{"compound": "amorphous SiO2 with 4.1 OH per nm²", "system": "reaction Mo(MeCp)(CO)2(NO) → Mo(MeCp)(CO)(NO)* + CO (Mo(MeCp)(CO)2(NO) = dicarbonyl(methylcyclopentadienyl)(nitrosyl)molybdenum) at a full inhibitor layer of (dimethylamino)trimethylsilane (bound by SiMe3(NMe2) + H* → SiC3H9* + C2H7N; 2.8 per nm²), 1.45 nm² cell", "method": "r2SCAN+rVV10", "remark": "not checked against measurements; one patch of a glass that a learned potential made; the slab has a lower form", "ΔE‡ relative to the separated reactants [eV]": 1.82, "activation barrier from the adsorbed state [eV]": 2.39, "change in transition-state energy on inhibition, inhibited minus uninhibited, most favourable site on each surface [eV]": 1.02, "final-state energy with products adsorbed, relative to reactants at infinite separation [eV]": 1.49, "overall energy change of reaction from isolated reactants to isolated products [eV]": 1.62}
{"compound": "clean W(110)", "system": "reaction [C8H18O3P]H* + MoCl5 → [C8H18O3P]MoCl4* + HCl at a full inhibitor layer of octylphosphonic acid (bound by OctPO3H2 → PC8H18O3* + ½ H2; 5.4 per nm²), 1.48 nm² cell", "method": "rev-vdW-DF2//r2SCAN+rVV10", "remark": "not checked against measurements; from a constrained structure, not a true saddle; the adsorbed precursor is ionized, so this holds only at about one per cell", "activation barrier from the adsorbed state [eV]": 3.71}
{"compound": "amorphous HfO2 with 6.7 OH per 100 Å² of surface", "system": "reaction [C6H4N3]* + Hf(NMe2)4 → NMe2* + [C6H4N3]Hf(NMe2)3* (Hf(NMe2)4 = tetrakis(dimethylamido)hafnium) at a full inhibitor layer of benzotriazole (bound by benzotriazole + OH* → C6H4N3* + H2O; 4.2 per nm²), 1.19 nm² cell, gas at 10 Pa", "method": "transition-state theory on rev-vdW-DF2//r2SCAN+rVV10", "remark": "not checked against measurements; from a constrained structure, not a true saddle; one patch of a glass that a learned potential made; with estimated vibrations", "common logarithm of the forward reaction rate coefficient (per second, from the adsorbed state) at 250 °C": -17.1}
{"compound": "bare (100) face of TiN", "system": "reaction [C4H9S]* + Mo(CO)6 → [C4H9S]Mo(CO)5* + CO at a full inhibitor layer of butanethiol (bound by BuSH → C4H9S* + ½ H2; 5.6 per nm²), 1.78 nm² cell, gas at 10 Pa", "method": "transition-state theory on rev-vdW-DF2//r2SCAN+rVV10", "remark": "not checked against measurements; from a constrained structure, not a true saddle; its electronic state is in doubt; the final products' energy is unknown; the reference layer relaxed to a lower form; with estimated vibrations", "log₁₀ of the net reaction rate per surface site (s⁻¹) at 150 °C, side reactions ignored": -63.8, "log₁₀ of the net reaction rate per surface site (s⁻¹) at 250 °C, side reactions ignored": -52.0, "log₁₀ of the net reaction rate per surface site (s⁻¹) at 350 °C, side reactions ignored": -43.9}
{"compound": "clean Cu(111)", "system": "Mo(C6H6)2 adsorbed, 0.88 nm² cell", "method": "RPBE//r2SCAN+rVV10", "remark": "not checked against measurements; a structure isn't fully relaxed", "molecular adsorption energy (negative if bound) [eV]": -0.06}
{"compound": "amorphous Si3N4 with 4.3 NH2 and 4.3 NH per nm²", "system": "reaction [C9H21NO3Si]H* + Hf(NMe2)4 → [C9H21NO3Si]Hf(NMe2)3* + HNMe2 (Hf(NMe2)4 = tetrakis(dimethylamido)hafnium) at a full inhibitor layer of (3-aminopropyl)triethoxysilane (bound by APTES → SiC9H22NO3* + H*; 1.7 per nm²), 1.16 nm² cell", "method": "optB88-vdW//r2SCAN+rVV10", "remark": "not checked against measurements; its edge-sharing tetrahedra may be unusually reactive; one patch of a glass that a learned potential made; the reference layer relaxed to a lower form; the slab has a lower form", "final-state energy with products adsorbed, relative to reactants at infinite separation [eV]": -0.65}
{"compound": "amorphous MoO3 with 4.1 OH per nm² (a model of molybdenum's native oxide), carrying the product of Ru(PhEt)(Et-chd) → Ru(PhEt)* + Et-chd", "system": "reaction Ru(PhEt)* + H2 → Ru(H2)* + PhEt, 1.46 nm² cell, gas at 10 Pa", "method": "transition-state theory on r2SCAN+rVV10", "remark": "not checked against measurements; a lower path may exist; from a constrained structure, not a true saddle; its electronic state is in doubt; one patch of a glass that a learned potential made; the precursor's own reaction is doubtful; with estimated vibrations", "decadic logarithm of the reaction probability per incident molecule at 250 °C": -9.0}
{"compound": "clean Ru(10-10)", "system": "reaction MoCl5 → MoCl4* + Cl* at a full inhibitor layer of aniline (bound by aniline → C6H6N* + ½ H2; 3.3 per nm²), less one molecule per cell,, 0.92 nm² cell", "method": "rev-vdW-DF2//r2SCAN+rVV10", "remark": "not checked against measurements; its electronic state is in doubt; r2SCAN+rVV10's magnetism here may be an artefact; the inhibitors move aside, over an unknown barrier", "final-state energy with products adsorbed, relative to reactants at infinite separation [eV]": -2.80}